Computed values

* SrTe2 (100) (I4/mcm), 3.5 Å film: PBEsol surface formation energy 0.53 J m-2
* SnZn2Sb2 (I4cm), (100) surface, 4.2 Å film: HSE06 (remark: doubtful: it includes the strain energy of another functional's geometry) surface formation energy 0.37 J m-2
* BaY2Ag3 (P4/mmm), (110) surface, 10.5 Å film: HSE06 (remark: doubtful: it includes the strain energy of another functional's geometry) surface formation energy 0.75 J m-2
* C14 V2Ta (10-10), 8.7 Å film: HSE06 (remark: doubtful: it includes the strain energy of another functional's geometry) surface formation energy 3.04 J m-2